First-principles data

Q: What does PET-OMat-S (machine-learned potential) give for a neutral antimony vacancy (VSb) (site 3 of 4) in Sb8Se3 (C2/m) (supercell size: 44 atoms, chemical potential limit: Se-rich) (remark: doubtful: it includes the strain energy of another functional's geometry)?
A: The formation energy E_f is -0.10 eV.

Q: What does r2SCAN+SOC give for a neutral Ag vacancy (site 3 of 3) in YAg9Bi2 (P-1) (36-atom cell, from the pure elements) (remark: doubtful: it includes the strain energy of another functional's geometry)?
A: The formation energy E_f is 0.52 eV.

Task: estimate the optB88-vdW result for BaRuPF (P4/nmm) (remark: doubtful).
Answer: average DOS within approximately ±0.4 eV of the Fermi level 0.300 states/eV per atom

Q: What does PBEsol give for BaCuSn (C2/m)?
A: The E_f is -0.42 eV per atom.

Q: What does HSE06 give for a (001)-oriented slab of ScTiIr (about 8 Å thick, orientation given in the ordered crystal's axes, with lanthanum in place of the outermost scandium)?
A: The average DOS within approximately ±0.2 eV of the Fermi level is 0.521 states/eV per atom, the electron spin polarization in an energy window around E_F is -5.35 % and the largest atomic spin magnetic moment is 0.651 Bohr magnetons.

Task: estimate the r²SCAN result for the (100) surface of SrBe2PAs (I4mm) (7.4 Å film) (remark: doubtful: the cells may differ in a second way, such as a distortion that only some of them made, so their differences needn't come from the stated change).
Answer: CBM depth below vacuum 3.49 eV

Q: What does rev-vdW-DF2 give for TiSn2S6 (P-31m) (remark: doubtful: the average over energy may be far from the value at the Fermi level itself, and can even change the other way)?
A: The average DOS within approximately ±0.4 eV of the Fermi level is 0.270 states/eV per atom.

Task: estimate the r²SCAN result for Ag substituting for Ge in K2MnGeF6 (R-3) (1 in 4) (remark: doubtful: the cell's symmetry or starting geometry may have kept it from a lower structure).
Answer: calculated E_gap (HOMO-LUMO) 0.000 eV

Task: estimate the PBEsol result for Hf2PtNiSi2 (R3m).
Answer: E_f -0.91 eV per atom

Q: What does RPA@r2SCAN give for Ta3TiRu4 (Im-3m) (remark: doubtful: the cell and its end members may not have kept one structure)?
A: The mixing energy relative to TiRu and TaRu in the Pm-3m structure is 0.156 meV atom⁻¹.

Q: What does r²SCAN give for a neutral Cs vacancy in CsCuZrSe3 (Cmcm) (36-atom cell, from the pure elements)?
A: The formation energy E_f is 2.81 eV.

Q: What does r²SCAN give for Ga substituting for Cd in Pb3CdS2Te2 (Pm) (1 in 4)?
A: The lattice constant a is 7.541 Å, the b-axis length is 4.399 Å, the cell length c is 7.579 Å, the average distance from the dopant site to its 3 nearest neighbors is 2.647 Å and the relative change in mean atomic volume is 1.457 %.

Task: estimate the HSE06 result for Pb3SnS4 (Pm).
Answer: calculated maximum gap around the Fermi energy 0.508 eV and calculated E_gap (HOMO-LUMO) 0.508 eV

Q: What does r2SCAN+D3(BJ) give for LiAlO2 (lithium aluminate) (R3m)?
A: The average ε_∞ is 2.865, the polarization-averaged long-wavelength refractive index is 1.693 and the optical anisotropy Δn (n_e − n_o) is -0.047.
When LiAlO2 (phase not stated) is measured, the refractive index is 1.6223 (at 589 nm, middle principal value).

Q: What does GFN1-xTB (tight binding) give for a neutral sulfur vacancy (VS) (3-fold site) in Zr5S8 (R-3m) (simulation box of 26 atoms)?
A: The average DOS within approximately ±0.4 eV of the Fermi level is 2.195 states/eV per atom.

Q: What does MS1 give for the (110) surface of CaAuInGa (Cmc21) (4.2 Å film) (remark: doubtful)?
A: The average DOS within approximately ±0.2 eV of the Fermi level is 0.803 states/eV per atom.

Task: estimate the PBEsol+SOC result for Fe4RuCo4Ni (Pm) (remark: doubtful: the cell and its end members may not have kept one structure).
Answer: mixing energy relative to Fe5Co4Ni and Ru5Co4Ni in the P4/m structure 27.44 meV atom⁻¹

Task: estimate the PBEsol+D3 result for a neutral barium self-interstitial (Ba_i) in Ba2SrCaSe4 (P2/m) (32-site supercell, all Δμ = 0 relative to the elemental phases) (remark: doubtful: it includes the strain energy of another functional's geometry).
Answer: formation energy E_f 1.78 eV

Q: What does HSE06 give for Al substituting for Zr in AlB2-type ZrB2 (P6/mmm) (1 in 8)?
A: The average DOS within approximately ±0.4 eV of the Fermi level is 0.082 states/eV per atom.

Q: What does r2SCAN+SOC give for BaAg12 (C2/m) (remark: doubtful)?
A: The average DOS within approximately ±0.4 eV of the Fermi level is 0.265 states/eV per atom.

Q: What does LDA give for a sheet of h-BN (P63/mmc) (5 layers)?
A: The IP is 6.12 eV.

Q: What does MACE-MPA-0+D3(BJ) (machine-learned potential) give for Cu substituting for Ni in ScNi2B (P3212) (1 in 18)?
A: The ΔE_sub is 0.80 eV.

Q: What does PET-OMat-S (machine-learned potential) give for Ag2Sb2Se5S (Cm)?
A: The K_0 is 29 GPa.

Task: estimate the RS-DDH result for Ba2N6BrCl (Pm).
Answer: strong-absorption onset (α = 10 μm⁻¹) 6.802 eV, spectral reflectance at 589 nm 8.462 %, RI at 589 nm 1.821, absorption index k at 589 nm 0.000, RI at 193 nm 2.413 and absorption index k at 193 nm 0.001

Task: estimate the PBEsol result for Rb2TaF2Br4 (C2/m) (remark: without LO-TO splitting).
Answer: highest optical phonon frequency at Γ 588 cm⁻¹

Task: estimate the SCAN+rVV10 result for RhBiS (P213) (remark: doubtful: it includes the strain energy of another functional's geometry).
Answer: E_f -0.51 eV per atom

Task: estimate the PBEsol result for substitutional phosphorus on the tellurium site (PTe) (4-fold site) in Zr4BTe4 (C2/m) (on 1 of 12 sublattice sites).
Answer: average DOS within approximately ±0.4 eV of the Fermi level 0.393 states/eV per atom

Q: What does HSE06 give for a neutral nitrogen vacancy (VN) in Zr6NO2 (Pnnm) (36-site supercell, all Δμ = 0 relative to the elemental phases) (remark: doubtful: it includes the strain energy of another functional's geometry)?
A: The formation energy E_f is 3.70 eV.

Task: estimate the BLYP result for In4TeS (C2/m).
Answer: E_f -0.37 eV per atom

Q: What does LDA give for a neutral tin vacancy (VSn) (next to 12 Ag) in Ag11CuSn3Sb (Pmm2) (32-site supercell, all Δμ = 0 relative to the elemental phases) (remark: doubtful: it includes the strain energy of another functional's geometry)?
A: The formation energy E_f is 1.73 eV.

Q: What does HSE06 give for a BaPt4Al4(001) slab (I4/m) (thickness t = 9.2 Å) (remark: doubtful: it includes the strain energy of another functional's geometry)?
A: The E_surf is 1.18 J/m².

Q: What does PBEsol give for a Rb2CdSbH(010) slab (P21/m) (thickness t = 9.4 Å)?
A: The E_surf is 0.29 J/m².